DFT results

Calculations on hexagonal W₃Se₂S₄ in #189 with r2SCAN+rVV10 yield an E_f of -0.8 eV per atom. With r2SCAN, we obtain for tetragonal CaZnSbH in #129 an E_f of -0.6 eV per atom. Calculations on hexagonal YPd₂In intermetallic in #194 with r2SCAN yield a magnetic moment of 0.0 μB per atom. With r2SCAN+rVV10, we obtain for orthorhombic AgSbF₄ in #20 a density ρ of 5.44 g/cm3, a decomposition energy ΔE_d (compound minus competing phases) of 60 meV/atom and a cohesive energy of 3.64 eV per atom. With PBEsol, we obtain for monoclinic sodium tetrafluoroaluminate (NaAlF₄) in #5 a density ρ of 2.55 g/cm3. Calculations on tetragonal magnesium bromide (MgBr₂) in #122 with r2SCAN+rVV10 yield a V/N of 31 Å³ per atom. Calculations on MgHf2S4 in P2/m with r2SCAN yield a magnetic moment of 0.0 μB per atom. Calculations on tetragonal Rb₂ZrBr₂Cl₄ in #87 with derived from perturbation theory for the dielectric response (r2SCAN) yield a greatest of the three principal refractive indices of 1.78 and a maximum principal-axis Born charge Z* for Zr of 4.55 e. With r2SCAN+rVV10, we obtain for orthorhombic lithium calcium lanthanum selenide (LiCaLaSe₃) in #44 a magnetic moment of 0.0 μB per atom. With anisotropic Eliashberg theory in PBEsol, we obtain for tetragonal zirconium titanium aluminum hydride (Zr₂TiAlH) in #123 a superconducting critical temperature T_c (anisotropic Migdal–Eliashberg) of 3.4 K. With r2SCAN+rVV10, we obtain for hexagonal barium copper silicide (BaCu₂Si) in #194 a width of the photon-energy range with indefinite permittivity of 0.00 eV, a CIELAB chroma of 13, a L* of 77, a colour coordinate a* of 4, a colour coordinate b* of 12 and a minimum plasma frequency over polarization directions of 3.07 eV. Calculations on ScAlSe3 in C2/m with r2SCAN, of the electrons alone, at long wavelengths yield a birefringence magnitude of 0.308 and a refractive index of 2.515. Calculations on trigonal chromium uranium oxide (Cr₂UO₆) in #162 with r2SCAN yield a density ρ of 7.29 g/cm3, a decomposition energy ΔE_d (compound minus competing phases) of -24 meV/atom and a cohesive energy of 6.09 eV per atom. As measured, Cr2UO6 (phase not stated) has a density of 7.31 g/cm³ (calculated from X-ray cell, powder X-ray diffraction). Calculations on orthorhombic calcium indium nitride (CaIn₆N) in #59 with a learned potential, which relaxed it where DFT didn't yield a volume of the structure optimised with an ML potential alone of 22.84 Å³ per atom, a ΔE_f (MLIP-only relaxation) of -0.199 eV per atom and a ML-potential energy above competing phases at the potential's own optimised structure of 50 meV/atom. With Boltzmann transport at a constant relaxation time (r2SCAN's bands fitted to HSE06's, with spin-orbit coupling), we obtain for CuNbN2 in R-3m (temperature: 600, bands: hse06, doping: 21) a S (n-type, 10²¹ cm⁻³, 600 K, constant τ) of -95 uV/K, an electron conductivity effective mass at n = 10²¹ cm⁻³ and 600 K of 0.57 mₑ, a N_v*K* (n-type, n = 10²¹ cm⁻³, T = 600 K) of 5.1, an n-type PF_max (600 K, τ = 10 fs) of 44.5 μW/(cm K²), a maximum n-type power factor along the best axis at 600 K (τ = 10 fs) of 48.9 μW/(cm K²) and a thermoelectric power factor (PF) anisotropy ratio, best/worst axis, with electron doping optimized for the best axis (T = 600 K) of 1.4. Calculations on tetragonal CaRhBN in #129 with r2SCAN yield an E_f of -1.0 eV per atom.